DFT results

[r²SCAN] scandium tantalum tungsten carbide ScTaW2C4 (P6_3mc, No. 186): ρ_calc = 12.19 g/cm³, energy above the convex hull of competing phases = 47 meV/atom, cohesive energy (E_coh) = 7.75 eV/atom, DOS at EF = 0.17 per eV per atom
[r²SCAN] Ca3Au4Ga7 (Immm): ρ_calc = 8.37 g/cm³, energy above the convex hull of competing phases = 57 meV/atom, cohesive energy (E_coh) = 3.39 eV/atom, DOS at EF = 0.35 per eV per atom
[PBE0] Ga2CaSrLi2N4 (P-1, No. 2): enthalpy of formation = -0.68 eV/atom
[HSE06] Al4BeMgCuLi3Se2S8 (P1, No. 1): calculated energy gap = 4.08 eV
[r²SCAN] Li-Ba-Pt compound Li2BaPt3 (P6/mmm, No. 191): enthalpy of formation = -0.78 eV/atom
[r²SCAN] Co-Pt-Al compound CoPt2Al6 (Immm, No. 71): compression modulus = 136 GPa
[r²SCAN] aluminum sulfide Al2S3 (R-3c, No. 167): magnetic moment = 0.00 μ_B/atom
[r²SCAN] Mg-Zr compound Mg2Zr (P-3m1, No. 164): magnetic moment = 0.00 μ_B/atom
[r2SCAN+U] W2NiBa4LiO12 (C2/m, No. 12): compression modulus = 113 GPa
[r²SCAN] tantalum beryllium silicide Ta3Be2Si (Cmcm, No. 63), (130) slab: work function φ = 4.62 eV
[GGA-PBEsol] Lu2O2Te (Pmmn, No. 59): effective static dielectric constant seen by a point charge = 16.6
[r²SCAN] GeSi7 (R-3m, No. 166), (0001) slab: surface energy σ = 1.35 J m-2